DFT results

Q: What does PBEsol give for a neutral missing In atom (v_{In}) (site 5 of 7) in As1 In7 N6 (space group P1) (28-atom supercell)?
A: The density of states within about 0.4 eV of the Fermi energy is 0.262 states/eV per atom.

Task: estimate the LDA result for Au7 Cu8 V1 (space group Fmmm) (two dopants in close proximity).
Answer: density of states within about 0.4 eV of the Fermi energy 0.390 states/eV per atom

Task: estimate the r²SCAN+SOC result for Ga2 Pd2 Pt1 Rh1 (space group Pmc2_1).
Answer: density of states within about 0.4 eV of the Fermi energy 0.457 states/eV per atom

Q: What does LDA give for Sn substituting for Si (6-fold site) in Zr10Si7 (space group P-31m) (1 in 21)?
A: The density of states within about 0.4 eV of the Fermi energy is 0.629 states/eV per atom.

Task: estimate the PBEsol result for Ca2 Cu1 Pt3 (space group R-3m).
Answer: density of states within about 0.4 eV of the Fermi energy 0.507 states/eV per atom

Task: estimate the vdW-DF2 result for Sc substituting for Hf in CaY2HfAs4 (space group P2/m) (1 in 4).
Answer: density of states within about 0.4 eV of the Fermi energy 0.205 states/eV per atom

Task: estimate the HSE06 result for Pb substituting for Al (11-fold site) in Pt2Al3 (space group P-3m1) (1 in 27).
Answer: density of states within about 0.4 eV of the Fermi energy 0.158 states/eV per atom

Q: What does r2SCAN give for a neutral missing Mg atom (v_{Mg}) in In1 Mg1 Ni1 Rh1 (space group F-43m) (32-atom supercell)?
A: The density of states within about 0.4 eV of the Fermi energy is 0.404 states/eV per atom.

Q: What does HSEsol give for O1 Sc3 Zr1 (space group Cm)?
A: The density of states within about 0.4 eV of the Fermi energy is 0.775 states/eV per atom.

Q: What does r2SCAN give for a neutral Xe interstitial in CaLa3Se4 (space group Pm-3m) (32-atom cell)?
A: The density of states within about 0.4 eV of the Fermi energy is 0.478 states/eV per atom.

Task: estimate the BEEF-vdW result for a neutral N self-interstitial (N_{i}) in C1 N3 Nb4 Ta4 (space group P3m1) (48-atom supercell).
Answer: density of states within about 0.4 eV of the Fermi energy 0.437 states/eV per atom

Q: What does r²SCAN+SOC give for Ge1 Si7 Ti3 V1 (space group P2)?
A: The density of states within about 0.4 eV of the Fermi energy is 0.320 states/eV per atom.